Computed values

rocksalt HfN (Fm3̄m, No. 225) | PBE0 | bulk modulus K: 290 GPa [measured: bulk modulus 306 GPa (rock salt)]
hexagonal Ti₂CS (P6₃/mmc, No. 194) | optB86b-vdW | bulk modulus K: 188 GPa [measured: bulk modulus 191 GPa (MAX phase)]